Q: What does HSE06 give for Ag$_3$ZrSe$_4$ [Pmm2] (remark: doubtful: it includes the strain energy of another functional's geometry)?
A: The ΔE vs. Fmm2 order is 31.68 meV/atom.

Q: What does rev-vdW-DF2 give for Zr$_4$N$_4$AtI$_3$ [Pmm2]?
A: The ΔE vs. Fmm2 order is 0.163 meV/atom.